Computed values

Mg3TeSe2 (Cmc21, no. 36) by r2SCAN+rVV10 -> net magnetic moment μ 0.00 μB per atom
NaCu15P16N32 (I-4) by r2SCANh -> net magnetic moment μ 0.00 μB per atom